Simulation summary

hexagonal PdNi₃Si₂ in No. 187 / PET-OMat-S (machine-learned potential) / lowest q = 0 optical phonon frequency ν_opt (minus sign if imaginary): -49.38 cm⁻¹